Computed values

Q: What does r²SCAN+rVV10 give for the reaction Si-C + NH3 → Si-NH2 + H-C of one molecule with one Si-C bond in hydrogenated a-SiCN containing 39 atom % H (Si36N22C28H54 supercell) (at the saddle point for cleavage of one 1.92 Å bond selected for a low-lying TS, attacked Si coordinated to 2 N and 2 C, departing C to 1 H and 3 Si at 93°, 102° and 146° relative to that bond) (remark: the glass is a bond-switching model)?
A: The Bader atomic charge Q of the attacked silicon centre is 2.88 e, the Bader charge q(C) of the leaving atom is -1.97 e, the AIM charge on the nitrogen atom from the reactant molecule is -1.50 e and the transferred-H Bader charge is 0.48 e.